DFT results

When Sr2IrN2 in I4/mmm, tetragonal is calculated with r2SCAN, the shear modulus μ is 43 GPa and the Young's modulus of elasticity is 109 GPa.